Simulation summary

* NbRuIrCo (Pmmm): DFT-PBEsol shear sound speed (polycrystalline) 3.433 km s⁻¹, Debye characteristic temperature from elastic data 477.2 K
* ZnInGaSe₂STe (P1, No. 1): PET-OMAD-S+D3(BJ) (machine-learned potential) shear sound speed (polycrystalline) 2.034 km s⁻¹, Debye characteristic temperature from elastic data 231.1 K
* SrCaCd₄O₆ (C2, No. 5): DFT-PBEsol shear sound speed (polycrystalline) 2.801 km s⁻¹, Debye characteristic temperature from elastic data 391.1 K
* SnPb₃Ge₈ (Cm, No. 8): MACE-MPA-0 (machine-learned potential) shear sound speed (polycrystalline) 1.595 km s⁻¹, Debye characteristic temperature from elastic data 174.9 K
* ZrTi₅O₆ (P6̄2m, No. 189): DFT-PBEsol shear sound speed (polycrystalline) 4.933 km s⁻¹, Debye characteristic temperature from elastic data 746.8 K
* ordered Mg₀.₅Hg₀.₅Te (Pmn2₁, No. 31): DFT (LDA) shear sound speed (polycrystalline) 1.450 km s⁻¹, Debye characteristic temperature from elastic data 156.0 K
* Hf3Zr5Al4 (Cm): PET-OMat-S (machine-learned potential) shear sound speed (polycrystalline) 2.475 km s⁻¹, Debye characteristic temperature from elastic data 298.5 K
* MgHgZnS₃ (Pmm2, No. 25): DFT-PBEsol shear sound speed (polycrystalline) 2.089 km s⁻¹, Debye characteristic temperature from elastic data 248.8 K
* AgAuNi₁₀ (C2/m, No. 12): PET-OMat-S (machine-learned potential) shear sound speed (polycrystalline) 2.621 km s⁻¹, Debye characteristic temperature from elastic data 382.9 K
* MgCdZn2S4 (Amm2): DFT-PBEsol shear sound speed (polycrystalline) 2.032 km s⁻¹, Debye characteristic temperature from elastic data 242.4 K
* CsNaZnO₂ (C2/c, No. 15): DFT-PBEsol shear sound speed (polycrystalline) 1.977 km s⁻¹, Debye characteristic temperature from elastic data 260.3 K
* MgSbAs (I2₁2₁2₁, No. 24): SevenNet-0 (machine-learned potential) shear sound speed (polycrystalline) 1.484 km s⁻¹, Debye characteristic temperature from elastic data 164.4 K
* Ba₆ZrSe₆S₂ (I4/mmm, No. 139): PET-OMAD-S+D3(BJ) (machine-learned potential) shear sound speed (polycrystalline) 2.173 km s⁻¹, Debye characteristic temperature from elastic data 223.4 K
* HfZrIn (P6₃/mmc, No. 194): DFT-PBEsol shear sound speed (polycrystalline) 2.285 km s⁻¹, Debye characteristic temperature from elastic data 274.1 K
* Al₃AsSb₂ (P3m1, No. 156): DFT-PBEsol shear sound speed (polycrystalline) 2.763 km s⁻¹, Debye characteristic temperature from elastic data 304.7 K
* BaSr2Ga3 (P-1): PET-OMAD-S (machine-learned potential) shear sound speed (polycrystalline) 2.437 km s⁻¹, Debye characteristic temperature from elastic data 243.7 K